* amorphous Ga-Zn oxide (Ga:Zn = 2:1), Ga atom (bonded to 4 O; 3.27 Å from the defect) at an O vacancy (charge +2; the missing O was bonded to 3 Ga; nearest metals Ga at 1.7 Å, Ga at 1.9 Å, Ga at 2.5 Å, Ga at 3.3 Å and Zn at 3.3 Å): DFT (r2SCAN) (remark: not checked against measurements; a learned potential made the glass; includes a lasting rearrangement of the glass; without the cell's charged background, about 0.2 eV higher per unit of positive charge; with the core hole its sign may differ) initial-state Ga 1s core-level binding energy shift relative to the Ga average in the defect-free film 0.58 eV, initial-state Ga 1s core-level shift (CLS) from the same atom's binding energy in the pristine structure 0.48 eV
* amorphous In-Ga oxide (In:Ga = 1:5), Ga atom (bonded to 5 O; 3.71 Å from the defect) at interstitial H (charge -1; as a hydroxyl; nearest metals Ga at 2.3 Å, Ga at 2.8 Å, Ga at 2.8 Å, Ga at 2.8 Å and Ga at 3.2 Å): DFT (r2SCAN) (remark: not checked against measurements; a learned potential made the glass; the structure isn't a minimum in HSE06; metals trap two of the electrons, and in HSE06 such forms are almost never as stable as charge +1; without the cell's charged background, about 0.2 eV higher per unit of positive charge; with the core hole its sign may differ) initial-state Ga 1s core-level binding energy shift relative to the Ga average in the defect-free film -0.47 eV, initial-state Ga 1s core-level shift (CLS) from the same atom's binding energy in the pristine structure -0.12 eV
* amorphous Ga-Zn oxide (Ga:Zn = 5:1), Ga atom (bonded to 4 O; 2.55 Å from the defect) at interstitial H (charge -1; as a hydroxyl; nearest metals Zn at 2.5 Å, Ga at 2.5 Å, Ga at 2.6 Å, Ga at 2.6 Å and Ga at 2.8 Å): DFT (r2SCAN) (remark: not checked against measurements; a learned potential made the glass; metals trap two of the electrons; without the cell's charged background, about 0.2 eV higher per unit of positive charge; with the core hole its sign may differ) initial-state Ga 1s core-level binding energy shift relative to the Ga average in the defect-free film -0.04 eV, initial-state Ga 1s core-level shift (CLS) from the same atom's binding energy in the pristine structure -0.12 eV